First-principles data

At the HSEsol+SOC level, a (100)-oriented ordered In$_{0.4}$Ga$_{0.6}$P surface [No. 119] (7.9 Å slab) shows a CBM depth below vacuum of 3.90 eV.
According to HSE06, the (010) surface of Tl2PdClBr3 [Amm2] (15.2 Å film) has a CBM depth below vacuum of 3.55 eV.
At the r²SCAN+D4 level, a (010)-oriented Zn$_{3}$Se$_{2}$Te surface [No. 9] (12.3 Å slab) shows a CBM depth below vacuum of 3.55 eV.
At the HSE06 level, a sheet of MnAs2F12 [P-1] (1 layer) shows a CBM depth below vacuum of 4.83 eV.
According to r²SCAN+D4, a (001)-oriented Fr$_{5}$HF$_{4}$ surface [No. 87] (12.3 Å slab) has a CBM depth below vacuum of 0.35 eV.
According to WC, neutral antisite Pt on the Se sublattice (site 3 of 4) in a sheet of Hf$_{2}$PtSe$_{4}$Te$_{2}$ (periodic cell with 27 atoms) has a CBM depth below vacuum of 4.91 eV.
According to PBEsol, a (100)-oriented MgHg$_{2}$Se$_{3}$ surface [No. 44] (8.6 Å slab) has a CBM depth below vacuum of 4.54 eV.
According to HSE06, a (001)-oriented NaSnF$_{2}$Cl surface [No. 11] (7.7 Å slab) has a CBM depth below vacuum of 2.01 eV.
At the HSE06 level, a (101)-oriented silver mercury iodide surface [No. 121] (11.3 Å slab) shows a CBM depth below vacuum of 3.91 eV.
According to PBEsol, a (001)-oriented Bi$_{2}$SO$_{6}$ surface [No. 15] (11.7 Å slab) has a CBM depth below vacuum of 2.64 eV.
At the LDA level, a 2D sheet of ordered Hf$_{0.5}$Zr$_{0.25}$Ti$_{0.25}$Se$_{2}$ [No. 3] (number of layers: 1) shows a CBM depth below vacuum of 5.56 eV.
At the HLE16 level, a (10$\bar{1}$0)-oriented CsKNaP surface [No. 164] (4.5 Å slab) shows a CBM depth below vacuum of 1.39 eV.
According to HISS, a (010)-oriented barium azide surface [No. 11] (6.5 Å slab) has a CBM depth below vacuum of 0.91 eV.
According to LDA, a (100)-oriented Ga$_{3}$N$_{2}$P surface [No. 44] (8.5 Å slab) has a CBM depth below vacuum of 4.32 eV.
According to HSE12, a 2D sheet of SbSeCl [No. 156] (3-layer) (remark: doubtful) has a CBM depth below vacuum of 4.21 eV.
According to r2SCAN, the (100) surface of MgZn2SSe2 [I-4m2] (7.9 Å film) has a CBM depth below vacuum of 3.44 eV.
At the BEEF-vdW level, a (001)-oriented scheelite rubidium perrhenate surface (13.0 Å slab) shows a CBM depth below vacuum of 3.41 eV.
At the r2SCAN level, a (11$\bar{2}$0)-oriented ordered BaS$_{0.25}$Se$_{0.75}$ surface [No. 166] (11.5 Å slab) shows a CBM depth below vacuum of 1.98 eV.
According to HSE12s+SOC, the (110) surface of Ga2AsBi [I-42d] (14.9 Å film) has a CBM depth below vacuum of 3.90 eV.
At the r2SCAN level, a (100)-oriented BeHgS$_{2}$ surface [No. 33] (12.8 Å slab) shows a CBM depth below vacuum of 4.19 eV.
At the HSEsol level, a (110)-oriented CsTiSeS$_{2}$ surface [No. 2] (3.4 Å slab) (remark: doubtful: the k-mesh, or the interpolation on it, may be too coarse) shows a CBM depth below vacuum of 3.21 eV.
At the LDA level, a 2D sheet of PoBiBr [No. 156] (number of layers: 1) (remark: doubtful) shows a CBM depth below vacuum of 4.37 eV.
According to rVV10, a 2D sheet of ZrSn$_{4}$S$_{2}$Se$_{8}$ [No. 8] (2-layer) has a CBM depth below vacuum of 5.83 eV.
At the r2SCAN level, a (10$\bar{1}$0)-oriented Sr$_{2}$MgS$_{3}$ surface [No. 164] (7.0 Å slab) shows a CBM depth below vacuum of 2.35 eV.